First-principles data

Formula	Space group	Case	Method	Remark	Result
titanium disilicide	Fddd, orthorhombic	randomly distributed P_Si substitutional defects, concentration 4% on the silicon sublattice, 2.9 per 100 sites overall, frozen ions, orientationally averaged	PBEsol + Kubo-Greenwood	not checked against measurements; the extrapolation to zero broadening is over 20% unsure; may be somewhat high, as the method gives the perfect crystal a resistivity too	ρ0 5.3 μΩ·cm; residual resistivity per unit defect concentration 1.9 μΩ cm per % of sites
iridium	Fm-3m, cubic	randomly distributed Si_Ir substitutional defects, mean over directions with stationary atoms, 5.8 defects for every 100 sites of the host lattice	r2SCAN + Kubo-Greenwood on PBEsol geometries	not checked against measurements	ρ0 25.6 μΩ·cm; residual resistivity per unit defect concentration 4.4 μΩ cm per % of sites
titanium	P63/mmc, hexagonal	randomly distributed Si_Ti substitutional defects, mean over directions with stationary atoms, 3.1 defects for every 100 sites of the host lattice	PBEsol + Kubo-Greenwood	not checked against measurements	ρ0 67.3 μΩ·cm; residual resistivity per unit defect concentration 22 μΩ cm per % of sites
dimolybdenum nitride	I41/amd, tetragonal	random distribution of molybdenum vacancies, concentration 9% on the molybdenum sublattice, 6.2 per 100 sites overall, frozen ions, orientationally averaged	LDA + Kubo-Greenwood on PBEsol geometries	not checked against measurements; the perfect host distorts too; even the perfect host changes shape in PBEsol, so it may not keep this structure	ρ0 138 μΩ·cm; residual resistivity per unit defect concentration 22 μΩ cm per % of sites
moly disilicide	I4/mmm, tetragonal	random distribution of silicon vacancies, concentration 9% on the silicon sublattice, 5.8 per 100 sites overall, frozen ions, orientationally averaged	LDA + Kubo-Greenwood on PBEsol geometries	not checked against measurements; the host has few or slow carriers, so it may be off severalfold	ρ0 184 μΩ·cm; residual resistivity per unit defect concentration 32 μΩ cm per % of sites
tungsten silicide	I4/mmm, tetragonal	anti-site disordering, long-range order parameter S = 0.50, with 1 fully ordered and 0 fully disordered, static lattice, directionally averaged	LDA + Kubo-Greenwood on PBEsol geometries	not checked against measurements; the host has few or slow carriers, so it may be off severalfold; spin-orbit coupling, which is left out, would probably raise it; the lattice partly rebuilt itself on relaxing; a cell changed shape, which a film might not allow	ρ0 239 μΩ·cm
RuAl	Pm-3m	randomly placed Mo atoms on Al sites, 2.8 per 100 lattice sites, or 6% of the Al sites, atoms at rest, averaged over directions	r2SCAN + Kubo-Greenwood on PBEsol geometries	not checked against measurements	ρ0 15.0 μΩ·cm; residual resistivity per unit defect concentration 5.3 μΩ cm per % of sites
palladium monosilicide	Pnma, orthorhombic	random distribution of silicon vacancies, concentration 12% on the silicon sublattice, 6.2 per 100 sites overall, frozen ions, orientationally averaged	PBEsol + Kubo-Greenwood	not checked against measurements; a cell changed shape, which a film might not allow	ρ0 94.6 μΩ·cm; residual resistivity per unit defect concentration 15 μΩ cm per % of sites
Al2Sc	Fd-3m, cubic	randomly distributed Sc_Al substitutional defects, concentration 9% on the aluminum sublattice, 5.9 per 100 sites overall, frozen ions, orientationally averaged	PBEsol + Kubo-Greenwood	not checked against measurements	ρ0 125 μΩ·cm; residual resistivity per unit defect concentration 21 μΩ cm per % of sites
iridium monosilicide	Pnma, orthorhombic	anti-site disordering, long-range order parameter S = 0.50, with 1 fully ordered and 0 fully disordered, static lattice, directionally averaged	LDA + Kubo-Greenwood on PBEsol geometries	not checked against measurements; the true value may be far higher, owing to localization; part may come from the host's own distortion; the lattice partly rebuilt itself on relaxing; a cell changed shape, which a film might not allow; not fully relaxed	ρ0 300 μΩ·cm
ZrN	Fm-3m	randomly placed O atoms on N sites, 12.0 per 100 lattice sites, or 24% of the N sites, atoms at rest, averaged over directions	r2SCAN + Kubo-Greenwood on PBEsol geometries	not checked against measurements	ρ0 23.6 μΩ·cm; residual resistivity per unit defect concentration 2.0 μΩ cm per % of sites
OsAl	Pm-3m, cubic	randomly distributed Os_Al substitutional defects, concentration 12% on the aluminum sublattice, 6.1 per 100 sites overall, frozen ions, orientationally averaged	LDA + Kubo-Greenwood on PBEsol geometries	not checked against measurements; run without spin, though such a defect may be magnetic; spin-orbit coupling, which is left out, would probably raise it	ρ0 50.3 μΩ·cm; residual resistivity per unit defect concentration 8.2 μΩ cm per % of sites